First-principles data

Compound & Symmetry & Functional & Result \\
\hline
Zr4TaZn3 & P4/mmm & r2SCAN meta-GGA & Ta-site μ_spin magnitude (incl. SOC) 0.34 μ_B \\
nickel iron tantalum oxide (Ni2FeTaO6) & R3 & r2SCAN+U & Ni-site μ_spin magnitude (incl. SOC) 1.67 μ_B; Fe-site μ_spin magnitude (incl. SOC) 3.93 μ_B \\